Calculated properties

| compound | space group | system | theory | remark | energy of formation [eV/atom] | measured |
|---|---|---|---|---|---|---|
| orthorhombic CdSnSe | Cmme | - | SCAN | doubtful: it includes the strain energy of another functional's geometry | -0.18 | - |
| cubic perovskite BaNbO$_3$ | - | - | DFT-r2SCAN | - | -3.17 | - |
| tetragonal CaNi$_2$GeSi | P4/nmm | - | MS-PBEl | doubtful: it includes the strain energy of another functional's geometry | -0.52 | - |
| tetragonal Fe$_6$AlGa | P4/mmm | 1:1 superlattice | DFT-r2SCAN | doubtful: it includes the strain energy of another functional's geometry | -0.09 | - |
| Ti3Al | Pmmn | - | rSCAN | doubtful: it includes the strain energy of another functional's geometry | -0.29 | Ti3Al (P63/mmc): formation enthalpy -100.4 kJ/mol, or -0.2602 eV/atom (300 K) |
| tetragonal HfZrAg$_2$Sn$_4$ | P4mm | - | PET-OMat-S (machine-learned potential) | - | -0.25 | - |
| cubic IrSn$_2$ | Fm-3m | - | DFT (LDA) | - | -0.31 | - |
| hexagonal Co$_{10}$CuPd | P-6m2 | 1:1 superlattice | DFT-r2SCAN | doubtful: it includes the strain energy of another functional's geometry | 0.06 | - |
| Mn2FeIr2CoAlGa | P-4m2 | 2 + 2 superlattice | PET-OMat-S (machine-learned potential) | - | -0.36 | - |
| CoNiIr4Si4 | P-3m1 | 1 + 1 superlattice | DFT-HSE06 | - | -0.66 | - |
| ZrSnS2TeSe | Pc | 2 + 2 superlattice | rVV10 | doubtful: it includes the strain energy of another functional's geometry | -0.78 | - |
| Sr₂Ba₂SeSTe₂ | #6 | SL with (m, n) = (2, 2) | DFT (LDA) | doubtful: it includes the strain energy of another functional's geometry | -2.05 | - |
| tetragonal MoAs | I4$_1$md | - | RPA@r2SCAN | - | -0.26 | - |
| CaPtSi | P4/nmm | - | SG4 | - | -0.81 | - |
| orthorhombic Y$_2$NiRh | Pmma | 1:1 superlattice | DFT-HSE06 | - | -0.65 | - |
| orthorhombic LaPtGe$_2$ | Cmcm | - | MACE-MPA-0 (machine-learned potential) | - | -0.95 | - |
| tetragonal MoCo$_3$Ni$_4$ | I4/mmm | - | DFT-r2SCAN | - | 0.04 | - |
| orthorhombic Ta$_2$Mo$_2$CoIrRh$_2$ | Pmmm | 2:2 superlattice | DFT-r2SCAN | - | -0.28 | - |
| monoclinic NaCdInS$_3$ | Cm | - | DFT-HSE06 | - | -0.88 | - |
| tetragonal Ti$_6$ZnSn | P4/mmm | 1:1 superlattice | DFT-HSE06 | doubtful: it includes the strain energy of another functional's geometry | -0.15 | - |
| monoclinic La$_2$Se$_3$ | P2$_1$/m | - | DFT-r2SCAN | - | -2.30 | La2Se3 (I-43d): formation enthalpy -933.5 kJ/mol, or -1.935 eV/atom |
| tetragonal CaCoAuSiGe | P-4m2 | 4:4 superlattice | DFT-PBEsol | - | -0.45 | - |
| orthorhombic LaTaO$_4$ | - | - | DFT-PBEsol | - | -3.33 | - |
| monoclinic ThSnS$_3$ | P2$_1$/m | - | DFT-r2SCAN | - | -1.52 | - |
| cubic MnRhCoGa | F-43m | - | DFT-PBEsol | - | -0.34 | - |
| orthorhombic Y$_4$Ru$_2$Zn$_2$BC | Pmma | 2:2 superlattice | DFT-PBEsol | - | -0.33 | - |
| cubic HfCr$_2$ | Fd-3m | - | DFT-PBEsol | - | -0.10 | - |
| orthorhombic TaPt$_2$ | Cmcm | - | DFT-PBEsol | - | -0.76 | - |
| orthorhombic KRbBr$_2$F$_2$ | Cmmm | 1:1 superlattice | PET-MAD-S 1.6+D3(BJ) (machine-learned potential) | - | -2.11 | - |
| trigonal Hf$_3$Zr$_3$FeSe$_2$ | P31m | 2:2 superlattice | MACE-MPA-0 (machine-learned potential) | - | -0.62 | - |
| rhombohedral CsK$_2$Au$_3$As$_2$ | R-3m | - | OFR2 | doubtful: it includes the strain energy of another functional's geometry | -0.52 | - |
| Pd3Pt3Cu4 | P2/c | 2 + 2 superlattice | DFT-HSE06 | - | -0.09 | - |